First-principles data

Ti5In2 (P2_1/m, No. 11), (101) slab
functional: r2SCAN meta-GGA
surface energy per unit area: 1.69 J/m2

Y2Rh3Ge (R-3m, No. 166), (01-15) slab
functional: r2SCAN meta-GGA
surface energy per unit area: 1.65 J/m2

AgAlO2 (Pna21), (210) surface
functional: r2SCAN meta-GGA
surface energy per unit area: 1.30 J/m2

beta-K2SO4-type Rb2MoO4, (001) slab
functional: r2SCAN meta-GGA
remark: perhaps lowered by a distortion
surface energy per unit area: 0.29 J/m2

ZrTi2Ge (P4_2/n, No. 86), (111) slab
functional: r2SCAN meta-GGA
surface energy per unit area: 1.90 J/m2

As4Se4 (P21/c), (041) surface
functional: r2SCAN+rVV10
surface energy per unit area: 0.19 J/m2

Ga4PbSb2Te (I-42m, No. 121), (102) slab
functional: r2SCAN+rVV10
surface energy per unit area: 0.60 J/m2

Mg3Ga2Ge3 (Pnma, No. 62), (011) slab
functional: r2SCAN meta-GGA
surface energy per unit area: 0.67 J/m2